DFT results

| formula | case | method | remark | quadrupole coupling C_Q of ⁶⁷Zn [MHz] |
|---|---|---|---|---|
| a-InGaZnO4 obtained at a quenching rate of 270 K ps⁻¹ | Zn atom (bonded to 4 O; 3.61 Å from the defect) at an O vacancy holding one H (charge -1; as H on metal; the missing O was bonded to 1 In, 1 Ga and 2 Zn; nearest metals Zn at 1.7 Å, Zn at 1.8 Å, Ga at 1.8 Å, In at 2.6 Å and Zn at 3.3 Å) | HSE06 on r2SCAN geometries | such values missed their lab check; a learned potential made the glass; it may ionize in a larger cell; metals trap two of the electrons, and in HSE06 such forms are almost never as stable as charge +1 | 19.6 |